First-principles data

According to DFT (r2SCAN), MoRu (#221) (remark: doubtful) has a ΔE_mix vs. Im-3m Mo and Im-3m Ru of 0.065 meV atom⁻¹.